Calculated properties

PBEsol predicts that a freestanding sheet of GeSSe (cell parameters taken from SnSSe) has a mean nearest-neighbor separation of 2.541 Å, a height difference Δz between the highest and lowest atoms of 2.759 Å and a mean distance between the germanium site and the 6 closest atoms of 2.553 Å.
PBEsol predicts that VSiC2 [P3m1] (on the lattice of NbSiC2) has a mean nearest-neighbor separation of 1.970 Å and a mean distance between the vanadium site and the 4 closest atoms of 2.028 Å.
PBE gives a freestanding sheet of NbSe2 (strained +2.4% along both in-plane axes) a mean nearest-neighbor separation of 2.636 Å, a height difference Δz between the highest and lowest atoms of 3.304 Å, a d_min(Nb–first shell) of 2.636 Å and a maximum distance from Nb to its first-shell neighbors of 2.636 Å.
PBE gives Al3Cu3Co2 [P-6m2, hexagonal] (cell parameters taken from Ir2Cu3Al3) a mean nearest-neighbor separation of 2.463 Å and a mean distance between the cobalt site and the 11 closest atoms of 2.634 Å.
PBEsol gives a freestanding sheet of MoSSe (uniaxial ΔL/L_0 = +1.5% along the in-plane direction orthogonal to a shortest lattice vector) a mean nearest-neighbor separation of 2.435 Å, a height difference Δz between the highest and lowest atoms of 3.211 Å, a d_min(Mo–first shell) of 2.397 Å, a maximum distance from Mo to its first-shell neighbors of 2.522 Å and an in-plane lateral strain of -0.315 %.
PBE predicts that ordered W0.25Mo0.75N [C2/m, monoclinic] (under biaxial strain of +1.5% in the (001) plane, other dimensions fixed) has a mean nearest-neighbor separation of 2.191 Å, a d_min(Mo–first shell) of 2.192 Å and a maximum distance from Mo to its first-shell neighbors of 2.219 Å.
PBEsol predicts that a freestanding sheet of BiSnSbS4 has a mean nearest-neighbor separation of 2.754 Å, a height difference Δz between the highest and lowest atoms of 9.887 Å, a unit-cell edge length a of 3.957 Å and an average distance from the S site to the atoms in its nearest-neighbour shell of 2.821 Å.
PBEsol gives AgCuGa2O4 [P-6m2] (on the lattice of InCuGa2O4) a mean nearest-neighbor separation of 1.981 Å and a mean distance between the silver site and the 2 closest atoms of 2.150 Å.
PBE gives Ga2BAs3 [P3m1, trigonal] (under biaxial strain of +3.6% in the (10-10) plane, other dimensions fixed) a mean nearest-neighbor separation of 2.323 Å, a d_min(As–first shell) of 2.123 Å and a maximum distance from As to its first-shell neighbors of 2.583 Å.
PBE gives a freestanding sheet of ordered Mo0.5W0.5Se2 a mean nearest-neighbor separation of 2.543 Å, a height difference Δz between the highest and lowest atoms of 3.348 Å, a unit-cell edge length a of 3.320 Å, a cell length b of 5.751 Å and a mean distance between the tungsten site and the 6 closest atoms of 2.545 Å.
PBE gives Al2NAs [P3m1] (on the lattice of Al2NP) a mean nearest-neighbor separation of 2.025 Å and a mean distance between the arsenic site and the 4 closest atoms of 2.328 Å.
PBEsol gives PdNi3Ge4 [Pm, monoclinic] (applied [001]–[010] shear of +4.5%) a mean nearest-neighbor separation of 2.359 Å, a d_min(Ge–first shell) of 2.301 Å and a maximum distance from Ge to its first-shell neighbors of 2.869 Å.
PBE predicts that MAX-phase GaTa2C (+1% [0001] uniaxial strain, lateral dimensions fixed) has a mean nearest-neighbor separation of 2.352 Å, a d_min(C–first shell) of 2.187 Å and a maximum distance from C to its first-shell neighbors of 2.187 Å.
PBE gives a freestanding sheet of Pb2ZnO3 a mean nearest-neighbor separation of 2.181 Å, a height difference Δz between the highest and lowest atoms of 2.392 Å, a unit-cell edge length a of 5.685 Å, a cell length b of 17.20 Å and a mean distance between the lead site and the 4 closest atoms of 2.356 Å.
r2SCAN predicts that SnGe10Si [Pm] (+2.25% shear strain between [001] and [010]) has a mean nearest-neighbor separation of 2.447 Å, a d_min(Sn–first shell) of 2.561 Å and a maximum distance from Sn to its first-shell neighbors of 2.618 Å.
PBEsol predicts that InAu3Sb [P2/m, monoclinic] (+3% [001] uniaxial strain, lateral dimensions fixed) has a mean nearest-neighbor separation of 2.793 Å, a d_min(In–first shell) of 2.750 Å and a maximum distance from In to its first-shell neighbors of 3.597 Å.
PBE+D3(BJ) predicts that Ga2S3 [P-3m1] (on the lattice of In2S3) has a mean nearest-neighbor separation of 2.502 Å and a mean distance between the gallium site and the 6 closest atoms of 2.602 Å.
PBEsol gives ordered Mg0.2Hg0.6Zn0.2Te [Cm, monoclinic] (cell parameters taken from MgCd3ZnTe5) a mean nearest-neighbor separation of 2.730 Å and a mean distance between the mercury site and the 4 closest atoms of 2.813 Å.
PBEsol predicts that TlZnGe [P6_3mc, hexagonal] (cell parameters taken from LiTlGe) has a mean nearest-neighbor separation of 2.700 Å and a mean distance between the zinc site and the 9 closest atoms of 3.028 Å.
PBE predicts that ordered Pd2Ge0.5Si0.5 [P-6m2, hexagonal] (cell parameters taken from Ru4GeSi) has a mean nearest-neighbor separation of 2.513 Å and an average distance from the Pd site to the atoms in its nearest-neighbour shell of 2.728 Å.
PBE+D3(BJ) gives SnMoS3Se [P3m1, trigonal] (cell parameters taken from VSnS3Se) a mean nearest-neighbor separation of 2.515 Å and a mean distance between the molybdenum site and the 6 closest atoms of 2.517 Å.
PBEsol predicts that theta-TaN [P-6m2] (+2.4% uniaxial strain along [1-100], other dimensions held) has a mean nearest-neighbor separation of 2.226 Å, a d_min(Ta–first shell) of 2.226 Å and a maximum distance from Ta to its first-shell neighbors of 2.247 Å.
PBEsol predicts that YIn5N6 [P2/m] (on the lattice of YSc5N6) has a mean nearest-neighbor separation of 2.246 Å and a mean distance between the indium site and the 6 closest atoms of 2.262 Å.
PBE predicts that YVCoCu [Amm2] (on the lattice of YVCoAu) has a mean nearest-neighbor separation of 2.468 Å and a mean distance between the copper site and the 11 closest atoms of 2.858 Å.
PBEsol gives a freestanding sheet of CuF2 (cell parameters taken from AgF2) a mean nearest-neighbor separation of 1.940 Å and a mean distance between the copper site and the 4 closest atoms of 1.940 Å.
PBE gives Ru2Mg3 [P4_132, cubic] (under biaxial strain of +1% in the (001) plane, other dimensions fixed) a mean nearest-neighbor separation of 2.718 Å, a d_min(Ru–first shell) of 2.561 Å and a maximum distance from Ru to its first-shell neighbors of 3.000 Å.
PBE gives LuScLa2O6 [Pm, monoclinic] (cell parameters taken from La2YLuO6) a mean nearest-neighbor separation of 2.212 Å and a mean distance between the scandium site and the 7 closest atoms of 2.361 Å.
PBEsol gives HfZrO4 [P-4m2] (+6.75% shear strain between [001] and [110]) a mean nearest-neighbor separation of 2.059 Å, a d_min(O–first shell) of 2.053 Å and a maximum distance from O to its first-shell neighbors of 2.071 Å.
PBE gives ordered Zr0.5Hf0.5GeS4 [Immm, orthorhombic] (cell parameters taken from ZrTiGe2S8) a mean nearest-neighbor separation of 2.423 Å and a mean distance between the hafnium site and the 6 closest atoms of 2.508 Å.
PBE predicts that MnNa2Cl4 [Pbam, orthorhombic] (+3% [001] uniaxial strain, lateral dimensions fixed) has a mean nearest-neighbor separation of 2.636 Å, a d_min(Mn–first shell) of 2.487 Å and a maximum distance from Mn to its first-shell neighbors of 2.635 Å.
PBEsol gives cubic TiSrO3 [Pm-3m, cubic] (-1.5% [001] uniaxial strain, lateral dimensions fixed) a mean nearest-neighbor separation of 2.094 Å, a d_min(Sr–first shell) of 2.734 Å and a maximum distance from Sr to its first-shell neighbors of 2.755 Å.
PBE gives Bi2TlRbO4 [C2, monoclinic] (+2% [100] uniaxial strain, lateral dimensions fixed) a mean nearest-neighbor separation of 2.277 Å and a d_min(O–first shell) of 2.114 Å.